## cubic SnTe, under biaxial strain of +2% in the (110) plane
revPBE results
energy difference ΔE with respect to the unstrained lattice: 6.346 meV atom⁻¹
average in-plane stress (tensile positive): 1.459 GPa

## Sc₃In₂N₅ (space group R-3m), under biaxial strain of +0.8% in the (0001) plane
CHGNet 0.3.0 (machine-learned potential) results
energy difference ΔE with respect to the unstrained lattice: 1.208 meV atom⁻¹
average in-plane stress (tensile positive): 1.993 GPa

## Ti₂CN (space group P4/mmm), (001)-plane biaxial strain: +3%, cell clamped out of plane
GFN1-xTB (tight binding) results
energy difference ΔE with respect to the unstrained lattice: 29.96 meV atom⁻¹
average in-plane stress (tensile positive): 15.11 GPa

## LaCuOSe (space group P4/nmm), under biaxial strain of +2% in the (001) plane
PET-MAD-S 1.6 (machine-learned potential) results
energy difference ΔE with respect to the unstrained lattice: 5.301 meV atom⁻¹
average in-plane stress (tensile positive): 2.248 GPa

## Ba₃ZrTi₂O₉ (space group Amm2), under biaxial strain of +1% in the (001) plane
r²SCAN+D3(BJ)-ATM results
energy difference ΔE with respect to the unstrained lattice: 2.933 meV atom⁻¹
average in-plane stress (tensile positive): 3.437 GPa

## BaSrTi₂O₆ (space group Amm2), under biaxial strain of +1% in the (001) plane
PET-OMAD-S+D3(BJ) (machine-learned potential) results
energy difference ΔE with respect to the unstrained lattice: 2.774 meV atom⁻¹
average in-plane stress (tensile positive): 3.613 GPa

## CsRbPtI₆ (space group F-43m), under biaxial strain of -0.8% in the (111) plane
CHGNet 0.3.0 (machine-learned potential) results
energy difference ΔE with respect to the unstrained lattice: 0.197 meV atom⁻¹
average in-plane stress (tensile positive): -0.106 GPa

## SnGe₃Se₄ (space group C2/m), under biaxial strain of -0.5% in the (001) plane
PBEsol results
energy difference ΔE with respect to the unstrained lattice: 0.522 meV atom⁻¹
average in-plane stress (tensile positive): -0.664 GPa